First-principles data

Within r2SCAN on PBEsol geometries, Si randomly substituted for Co in cobalt (Co) (P6₃/mmc, No. 194) (3.1 defects per 100 lattice sites, initialized ferromagnetically) (remark: this functional tends to overestimate metals' moments) is found to have a Fermi-level DOS per atom of 0.75 states/(eV atom).

Within r2SCAN on PBEsol geometries, antisite disorder in Al5Mo (R-3c) (long-range order parameter 0.74, where 1 is ordered and 0 random) is found to have a Fermi-level DOS per atom of 0.31 states/(eV atom) and a per-atom energy increase over the pristine crystal of 0.082 eV per atom.

Within GGA-PBEsol, randomly placed Al atoms on W sites in W2N (I41/amd) (6.2 per 100 lattice sites, or 9% of the W sites) is found to have a Fermi-level DOS per atom of 0.45 states/(eV atom).

A suspended (001)-oriented film, 0.78 nm in thickness, of tungsten disilicide (WSi₂) (I4/mmm, No. 139) (slab of 6 atomic layers cleaved to leave Si 1.29 Å above the underlying W plane on each face) was studied in PBEsol on rescaled r2SCAN geometries, where its Fermi-level DOS per atom equals 0.737 states/(eV atom).

Within PBEsol on rescaled r2SCAN geometries, a suspended (0001)-oriented film, 0.43 nm in thickness, of tantalum nitride (TaN) (P-6m2, No. 187) (3 atomic planes thick, tantalum outermost on each side) (remark: functionals differ widely on its moments) is found to have a Fermi-level DOS per atom of 1.13 states/(eV atom).

A suspended (110)-oriented film, 1.82 nm in thickness, of nickel monoaluminide (NiAl) (Pm-3m, No. 221) (9 atomic layers thick, top surface covered by an ordered hydrogen overlayer at 8.6 atoms nm⁻²) was studied in PBEsol on rescaled r2SCAN geometries, where its electronic density of states D(EF) per atom of the conducting material equals 0.421 states/(eV atom).

Antisite mixing between the sublattices of Cu₃Al (Pmmn, No. 59) (degree of long-range order η = 0.75, 1 for perfect order, 0 for a random alloy) was studied in GGA-PBEsol, where its Fermi-level DOS per atom equals 0.32 states/(eV atom) and its per-atom energy increase over the pristine crystal equals 0.032 eV per atom.

A free-standing 4.95 nm thick (111) film of Al3Sc (Pm-3m) (21 atomic layers) was studied in RPBE on rescaled r2SCAN geometries, where its Fermi-level DOS per atom equals 0.342 states/(eV atom).